| crystal | system | functional | remark | adsorption energy (negative if bound) [eV] |
|---|---|---|---|---|
| CF2 adsorbed on Ir(111), with a quarter layer of O in fcc hollows (2×2) | coverage 0.98 per nm², intact | rev-vdW-DF2 | not checked against measurements; at best metastable, as a reacted form is lower in r2SCAN+rVV10 | -2.72 |